Simulation summary

orthorhombic ZnSiO₃ in #30, (010)-oriented surface, 10.8 Å thin film by HISS -> calculated band gap 5.74 eV
orthorhombic Mg₃RuPd₂InGe₂ in #38 by HISS -> calculated band gap 0.00 eV
monoclinic Ca₃PdCu in #11, (010)-oriented surface, 4.2 Å thin film by HSE12s+SOC -> calculated band gap 0.00 eV
hexagonal BaCu₂Al in #194, (101̄0)-oriented surface, 3.7 Å thin film by HSEsol -> calculated band gap 0.00 eV
cubic MgHfIr₂ in #225, (110)-oriented surface, 8.9 Å thin film by r2SCAN meta-GGA -> calculated band gap 0.00 eV
tetragonal ZrBi in #129, (001)-oriented surface, 6.3 Å thin film by SG4 -> calculated band gap 0.00 eV
KCaBrI2 in P21/m by r2SCAN+D3(BJ) -> calculated band gap 4.40 eV
monoclinic IrSiTe in #14 by WC -> calculated band gap 1.11 eV